{"compound": "AlBO3", "space_group": "Imm2", "method": "r2SCAN meta-GGA", "E_form [eV atom⁻¹]": -2.78}
{"compound": "MgPt3", "space_group": "Pm-3m", "method": "DFT (PBE)", "crystallographic density D_x [g/cm³]": 16.28, "energy above the lowest-energy combination of other phases [meV per atom]": -58, "atomization energy per atom [eV atom⁻¹]": 5.11, "DOS at E_F [per eV per atom]": 1.03}
{"compound": "Be7NiRe2V2", "space_group": "P-3m1", "method": "r2SCAN meta-GGA", "highest magnetic moment on any atom [μ_B]": 0.69, "magnetization [T]": 0.00, "absolute value of the spin polarization at E_F [%]": 0.0, "energy of the lowest non-ferromagnetic order relative to the ferromagnetic state [meV per magnetic atom]": -2}
{"compound": "Pt2TeSe", "space_group": "R3m", "method": "r2SCAN meta-GGA", "300 K resistivity of 8-nm-wide square nanowires calculated with the r²SCAN functional [μΩ·cm]": 24.9}
{"compound": "KLiBi2", "space_group": "P4/mmm", "method": "DFT (PBEsol)", "electrical resistivity of a square nanowire 8 nm wide at 300 K [μΩ·cm]": 23.9}
{"compound": "W2TcAlSi5", "space_group": "Fmm2", "method": "r2SCAN meta-GGA", "crystallographic density D_x [g/cm³]": 8.72, "energy above the lowest-energy combination of other phases [meV per atom]": 30, "atomization energy per atom [eV atom⁻¹]": 5.86, "DOS at E_F [per eV per atom]": 0.07}
{"compound": "RhScLi2Si2", "space_group": "P-1", "method": "r2SCAN meta-GGA", "cell volume per atom [A^3/atom]": 14.8}
{"compound": "HgCuBa2", "space_group": "Fm-3m", "method": "r2SCAN meta-GGA", "cell volume per atom [A^3/atom]": 33.5}
{"compound": "Li2AgPb", "space_group": "Fm-3m", "method": "linear response in PBEsol", "electron-phonon interaction constant λ": 0.73}
{"compound": "Y4Nb3O16As", "space_group": "P2", "method": "r2SCAN+rVV10", "crystallographic density D_x [g/cm³]": 5.52, "energy above the lowest-energy combination of other phases [meV per atom]": 1, "atomization energy per atom [eV atom⁻¹]": 6.90}
{"compound": "K3LuB2O6", "space_group": "P-3m1", "method": "r2SCAN meta-GGA", "cell volume per atom [A^3/atom]": 14.6}
{"compound": "CsCl-type PdCa", "system": "compare: elements", "method": "DFT (PBE)", "DFT-PBE energy gap E_g [eV]": 0.00}